Formula	System	Method	Remark	Result
SiH(CH<sub>3</sub>)<sub>3</sub> on Ni(111)	-	rev-vdW-DF2	this method missed its lab check on binding energies	harmonic free energy of adsorption at 10 Pa and 200 °C 0.66 eV; harmonic free energy of adsorption at 10 Pa and 300 °C 0.88 eV; harmonic free energy of adsorption at 10 Pa and 400 °C 1.10 eV
dissociation of adsorbed MoCl<sub>2</sub> into adsorbed MoCl and Cl on N-precovered Mo(110) (7.1 N atoms per nm²)	slab cell with a surface area of 1.12 nm²	harmonic transition-state theory on r2SCAN+rVV10//rev-vdW-DF2	the same calculation in rev-vdW-DF2 missed its lab check on clean surfaces' barriers; the layer rearranges into a higher form than its reference, and a lower one may exist; the saddle has no imaginary mode on a rigid slab	log10 of the rate constant of the forward reaction in s⁻¹ at 200 °C 12.4; log10 of the rate constant of the forward reaction in s⁻¹ at 300 °C 12.4; log10 of the rate constant of the forward reaction in s⁻¹ at 400 °C 12.4; common logarithm of the rate constant of the back reaction in s⁻¹ per site, at 300 °C and unit coverages 10.6
amorphous 5:1:3 indium-gallium-zinc oxide	Zn atom (bonded to 4 O; 3.95 Å from the defect) at interstitial H (charge -1; as a hydroxyl; nearest metals Zn at 2.5 Å, Zn at 2.6 Å, Zn at 2.6 Å, In at 2.9 Å and In at 2.9 Å)	LAK on r2SCAN geometries	such values missed their lab check; a learned potential made the glass; metals trap two of the electrons, and in HSE06 such forms are almost never as stable as charge +1; includes a lasting rearrangement of the glass	C_Q(⁶⁷Zn) 24.1 MHz
interstitial Cl in amorphous InGaZnO4	charge -1, as a chloride ion, with Cl bonded to Ga at 2.35 Å, Zn at 2.54 Å	r2SCAN meta-GGA	a learned potential made the glass	highest harmonic vibrational frequency of the defect atoms (host fixed) 242 cm-1; Bader partial charge on that chlorine -0.67 e
Si(nPr)Cl3 adsorbed on TiN(111), with a full layer of O in the places of the next N, and H on one O in three	1.08 intact molecules per nm²	vdW-DF2	not checked against measurements; an idealized termination	E<sub>slab</sub>+ads − E<sub>slab</sub> − E<sub>ads</sub>,free -0.70 eV
N/RhSi(011) with Si termination (MnP-type, b < a < c setting)	slab cell with a surface area of 1.58 nm²	r2SCAN+rVV10//rev-vdW-DF2	not checked against measurements; the surface itself rearranges; may be too high, as it was run without spin	ΔE<sub>f</sub> per adsorbate at 10.1 nm^-2 vs. N<sub>2</sub>(g), mean 0.43 eV
substitutional defect Sb_W in an unsupported 2H-WSe<sub>2</sub> sheet one monolayer thick	-	HSE06 hybrid DFT	such values missed their lab check	E(−1/−2) - E<sub>VBM</sub> 2.27 eV; E<sub>CBM</sub> - E(−1/−2) -0.19 eV; (-1/-2) charge transition level relative to the vacuum level -3.21 eV
acac adsorbed on Al-terminated θ-CuAl2(001) precovered with 10.9 O per nm²	1.83 nm² cell, acac: acetylacetonate	rev-vdW-DF2	this method missed its lab check on clean surfaces; the surface itself rearranges; the layer rearranges into a higher form than its reference, and a lower one may exist; an adsorbed state may be short-lived; the layer has a lower arrangement that the search missed	energy of formation from CH<sub>4</sub>(g), H<sub>2</sub>O(g) and H<sub>2</sub>(g) 2.39 eV